Calculated properties

At the B3LYP-D4/C-PCM level, the transition state in the aqueous cleavage of the Si-O bond of Si(OSiH3)3-OH (a cluster model of SiO2) by HCl (3 further explicit waters, etchant at 1 mol/L, its parts already together, direct path with no adduct; at this point: Si-Cl forms, Si-O breaks and 2 H transfers) shows an interatomic distance r(Si-O) for the bond to the departing group of 2.355 Å, an imaginary-mode frequency νi (magnitude) of 148 cm^-1, an interatomic distance r(Si-Cl) for the developing bond of 2.179 Å and an entering group–reaction centre–leaving group angle of 179 °.
According to ωB97X-D3(BJ), the gas-phase reaction RuCp2 + SiH(OSiH3)3 → RuHCp + Si(OSiH3)3(cyclo[CHCHCHCHCH]) (second reactant: a molecular model of a hydride; surface modeled: silica) has a Ru–C interatomic distance for the bond that reacts in the first reactant of 2.17 Å, a first-reactant Mayer bond order for the Ru–C bond that undergoes reaction of 2.44, a Hirshfeld partial charge on the Ru atom of the first reactant of 0.30 e, a r(Si-H) for the reacting bond of reactant 2 of 1.47 Å, a Mayer bond order of the reacting Si-H bond in the second reactant of 0.97 and a Hirshfeld partial charge on Si at the reaction site of the second reactant of 0.56 e.
At the DD-RSH-CAM level, hydrogen on the antimony site (H_Sb) in aluminum antimonide (AlSb) shows a shortest H–Al bond length, q = +2 of 1.62 Å, a displacement of H from the lattice site in charge state +2 of 0.89 Å, a shortest H–Al bond length, q = 0 of 1.61 Å, a displacement of H from the lattice site in charge state 0 of 1.14 Å, a shortest H–Al bond length, q = -2 of 1.68 Å and a displacement of H from the lattice site in charge state -2 of 1.34 Å.
According to r2SCAN, silicon (Si) (No. 227) (sheared along [100] on (001), cell otherwise free to relax) (remark: past the first instability in r2SCAN) has a minimum acoustic wave modulus ρv_min² (24.5% shear strain) of -2.2 GPa.
At the HSE06 level, wurtzite GaN with Mg on 12.5% of the cation sites and Ge on 12.5% of the cation sites (stress-free, one quasi-random Ga36Mg6Ge6N48 cell, single domain) (remark: not checked against measurements) shows a stiffness tensor element c11 of 340 GPa, a stiffness tensor element c12 of 126 GPa, a stiffness tensor element c13 of 94 GPa, a stiffness tensor element c33 of 358 GPa and a stiffness tensor element c44 of 94 GPa.
According to ωB97M-V/C-PCM//B3LYP-D4 with no outer waters, the aqueous equilibrium [CrO3F]⁻ + HF ⇌ [CrO2F2(OH)]⁻ (remark: not checked against measurements, and ωB97M-V/SMD's mean absolute error on binding constants is 8.1 log units) has a common logarithm of the reaction equilibrium constant at 25 °C of -11.1.
According to HSE06-D3(BJ)//r2SCAN+rVV10, the reaction O-H* + Hf(NMe2)4 → O-Hf(NMe2)3* + HNMe2 (Hf(NMe2)4 = tetrakis(dimethylamido)hafnium) at a full inhibitor layer of acetylacetone (enol) (bound by Hacac + OH* → C5H7O2* + H2O; 3.3 per nm²), less one molecule per cell, on a-HfO2 (6.7 OH/nm²) (1.19 nm² supercell) (remark: not checked against measurements; a surface atom is drawn up, over an unknown barrier; one patch of a glass that a learned potential made) has an energy of the adsorbed products relative to the separated reactants of -0.39 eV and an overall energy change of reaction from isolated reactants to isolated products of 0.09 eV.
According to transition-state theory on r2SCAN+rVV10, the reaction N-[C3H7Cl2Si]* + HfCl4 → N-HfCl3* + [C3H7Cl2Si]Cl at a full inhibitor layer of trichloro(propyl)silane (bound by Si(nPr)Cl3 + H* → SiC3H7Cl2* + HCl; 2.6 per nm²), less one molecule per cell, on a-Si3N4 with 4.3 NH2/nm² and 4.3 NH/nm² (1.16 nm² supercell, gas pressure 10 Pa) (remark: not checked against measurements; an unconfirmed saddle; its edge-sharing tetrahedra may be unusually reactive; one patch of a glass that a learned potential made; the slab has a lower form; with estimated vibrations) has an activation energy for reaction out of the adsorbed state from the Arrhenius equation at 250 °C of 1.54 eV, a log10 A (s⁻¹), reaction from the adsorbed state, 250 °C of 13.1, a decadic logarithm of the rate coefficient in s⁻¹ for reaction out of the adsorbed state at 250 °C of -1.8, a log10 of the backward rate constant (s⁻¹) at 250 °C of 1.0 and a log10 of the reaction probability per surface collision at 250 °C of -15.4.
According to PBE0-D3(BJ)/SMD//B3LYP-D4, the neutral hydrolysis of the Si-O bond in the silicon oxynitride cluster model SiF3-OSi(NH2)3 in water (in neat water with 3 additional explicit waters, associative route) (remark: this method missed its lab check) has a ΔG(separated reactants → reactant complex) at 25 °C of 17.6 kJ mol⁻¹, a ΔG‡(TS1) vs. separated reactants (Si–O formation, 25 °C) of 19.0 kJ mol⁻¹, a ΔG of the first intermediate (adduct) vs. separated reactants at 25 °C of 1.5 kJ mol⁻¹, a ΔG(TS2, 2 H transfers) vs. separated reactants at 25 °C of 3.3 kJ mol⁻¹, a ΔG(IM2) relative to isolated reactants (adduct, T = 25 °C) of -33.2 kJ mol⁻¹ and a Gibbs energy ΔG of transition state 3 (hydrogen transfer step) with respect to infinitely separated reactants at 25 °C of 20.4 kJ mol⁻¹.
According to ωB97X-D3(BJ), the gas-phase transition state leading from NiCl2 and H2O to the oxidative-addition product NiH(OH)Cl2 (along the triplet reaction path) has an O···H separation in the bond undergoing cleavage of 1.63 Å, a Mayer bond order of the breaking O–H bond of 0.30, a Ni···O separation in the nascent bond of 1.77 Å, a MBO(Ni···O) for the bond being formed of 0.82, a Ni···H separation in the nascent bond of 1.43 Å and a MBO(Ni···H) for the bond being formed of 0.70.
At the PBEsol (partly with r2SCAN force constants) + T-matrix and Boltzmann transport level, tin on the boron site (Sn_B) in zinc blende boron phosphide ([defect] = 1×10²⁰ cm⁻³, q = +1, ignoring scattering from mobile carriers) (remark: the same calculation in r2SCAN missed its lab check on dopants that give free carriers; from a small supercell, whose images affect the defect strongly) shows a phonon thermal conductivity at 300 K with mean free paths limited to 20 nm by boundary scattering of 26.1 W m-1 K-1, a phonon thermal conductivity at 300 K with mean free paths limited to 100 nm by boundary scattering of 57.0 W m-1 K-1 and a phonon thermal conductivity at 300 K with mean free paths limited to 1000 nm by boundary scattering of 90.2 W m-1 K-1.
At the r2SCAN level, Ir_Ni substitutional defect in amorphous Ni50Ta50 (averaged over sites) (remark: a learned potential made the glass) shows a net atomic charge of Ir from Bader analysis of -1.60 e, a volume of the Bader basin of Ir of 19.5 Å^3, a magnetic moment on Ir of 0.0 Bohr magnetons and a dNN of Ir of 2.48 Å.
At the r2SCAN+rVV10 level, the band of the antisymmetric C-H stretch of CH3 bonded to N (the higher in wavenumber of 2 such; 6 modes per cell) at the reacting site after the step O-H* + SiMe2(NMe2)2 → O-SiMe(NMe2)2* + CH4 on hydroxylated α-cristobalite SiO2(101) (single silanols, 4.9 OH/nm²) (cell area 1.6 nm²) (remark: the product may have lower forms) shows a mean length of the bonds involved in the stretch of 1.093 Å and an interatomic force constant along the bond axis, from the Cartesian Hessian of 29.7 eV/Å².
According to PBEsol, LuOs2Si2 (I4/mmm) (remark: not checked against measurements) has a (ρ₀λ)_a, constant mean free path of 12.5 ×10⁻¹⁶ Ω m², a ρ₀λ product along c (constant mean free path approximation) of 9.11 ×10⁻¹⁶ Ω m² and a (ρ₀λ)_avg, average over transport directions, constant mean free path of 11.1 ×10⁻¹⁶ Ω m².
According to harmonic transition-state theory on r2SCAN+rVV10//rev-vdW-DF2, MoOI3* → MoI3* + O* on the Si-terminated Mo3Si(110) surface (remark: the same calculation in rev-vdW-DF2 missed its lab check on barriers) has a log₁₀ of the forward rate constant kf (s⁻¹) at 200 °C of 4.6, a log₁₀ of the forward rate constant kf (s⁻¹) at 300 °C of 6.1, a log₁₀ of the forward rate constant kf (s⁻¹) at 400 °C of 7.2 and a log10 of the site-normalized backward rate constant in s⁻¹ at unit coverages, 300 °C of 5.2.
At the rev-vdW-DF2//r2SCAN+rVV10 level, the removal of one surface atom as GeF4(g) on Si0.5Ge0.5(100)-(2×1), with one H on each dimer atom, after replacing 6.5 H per nm² by F (1.23 nm² cell) (remark: not checked against measurements; a rebuilt layer, which a real surface needn't reach; an upper bound; one random arrangement of the alloy) shows a removal energy at the easiest site found, with any ligands taken from the surface of 5.68 eV.
According to r2SCAN+rVV10, the reaction SiH3(NiPr2) → SiH3* + NiPr2* (dissociative adsorption) on Ru(0001) surface, no adsorbates or surface termination groups (1.01 nm² surface cell) (remark: other bonds change too) has a zero-point contribution to the forward activation energy, from the start of the path of -0.04 eV, a ZPE(TS) − ZPE(separated reactants) of -0.18 eV and a ΔZPE of reaction (separated reactants → product) of -0.15 eV.
At the LAK + Boltzmann transport with a constant relaxation time level, Zr3Ga5 (Cmcm) (r2SCAN structure, axes b < a < c) (remark: the same calculation in r2SCAN missed its lab check on Hall coefficients for a constant mean free path) shows an ordinary Hall coefficient R0 at 295 K in a weak field parallel to a (negative for electron-like carriers) of 6.84 ×10⁻¹⁰ m³/C, a weak-field ordinary Hall coefficient at 295 K with the magnetic field along the b axis of 4.19 ×10⁻¹⁰ m³/C, a low-field ordinary Hall coefficient RH at 295 K for B ∥ c of 4.21 ×10⁻¹⁰ m³/C and a direction-averaged initial slope dρ_H/dB of the ordinary Hall resistivity at 295 K (negative if electron-like) of 5.08 ×10⁻¹⁰ m³/C.
According to HSE06, Ca-Zr co-doped wurtzite GaN with 8.33% Ca and 8.33% Zr on the cation sites (fully relaxed, single Ga40Ca4Zr4N48 SQS) (remark: not checked against measurements) has a static k value perpendicular to the c-axis at fixed strain of 10.22 and a static dielectric constant along c at fixed strain of 12.33.
At the r2SCAN+rVV10//rev-vdW-DF2 level, Ir(C2H4)2(acac) adsorbed on Ir(211) precovered with 4.4 Al per nm² (1.82 nm² cell, acac: acetylacetonate) (remark: the same calculation in rev-vdW-DF2 missed its lab check on clean surfaces; an adsorbed state may be short-lived; it may split as it lands) shows a ΔΔE_ads vs. clean surface (positive = weaker binding) of 0.42 eV.
At the optB86b-vdW level, a 5-layer stack of WSe2 in AbA CaC BcB CbC BcB stacking (anion positions in capital letters, lowest atomic plane first) (remark: not checked against measurements) shows a vacuum-aligned VBM (upper-side vacuum) of -5.024 eV and an E_CBM − E_vac (top side) of -3.975 eV.
At the CCSD(T)//ωB97X-D3(BJ) level, the gas-phase ion-pair formation e⁻ + BCl2(NHMe) → BCl(NHMe)⁺ + Cl⁻ + e⁻ (remark: not checked against measurements) shows a thermodynamic threshold (T = 0 K) of 8.27 eV.
At the CCSD(T)//ωB97X-D3(BJ) level, the gas-phase dissociative ionization e⁻ + CHF3 → CF3 + H⁺ + 2 e⁻ shows a thermodynamic threshold (T = 0 K) of 18.14 eV.
According to harmonic transition-state theory on rev-vdW-DF2, the reaction MoCl4* + SiH3* → MoCl3* + SiH3Cl* on Si-terminated hexagonal MoSi2(10-11) (remark: this method missed its lab check on barriers; the surface itself rearranges; a much lower path may exist; further bonds break past the saddle) has a log10 of the forward reaction rate per site in s⁻¹ at unit coverages and 200 °C of -4.2, a log10 of the forward reaction rate per site in s⁻¹ at unit coverages and 300 °C of -1.3, a log10 of the forward reaction rate per site in s⁻¹ at unit coverages and 400 °C of 0.7 and a log10 of the site-normalized backward rate constant in s⁻¹ at unit coverages, 300 °C of -2.7.